First-principles data

Compound & Space group & Method & Remark & ΔEf [eV per atom] \\
\hline
Pb3NbPO8 & R3m & rev-vdW-DF2 & - & -2.0 \\
Al3PAs2 & Cc & r²SCAN & doubtful: it includes the strain energy of another functional's geometry & -0.7 \\
Pt2Ni2SiGe3 & Pm & LDA & doubtful: it includes the strain energy of another functional's geometry & -0.5 \\
ZrTi2Cd2Sn2 & Fmmm & LDA & - & -0.2 \\
MgZnHF3 & Cmcm & optB88-vdW & - & -2.6 \\
GaAl5P6 & P3m1 & PBE & doubtful: it includes the strain energy of another functional's geometry & -0.6 \\
HfRu2NbO8 & P2/m & PBEsol & - & -2.1 \\
Mg6SSe5 & Cm & PET-OMAD-S (machine-learned potential) & - & -1.2 \\